{"compound": "monoclinic gallium sesquioxide", "system": "Be atom occupying a Ga lattice site, charge state q = +1, on a Ga lattice site with tetrahedral coordination", "method": "r²SCAN", "off-center displacement of Be [angstrom]": 0.38}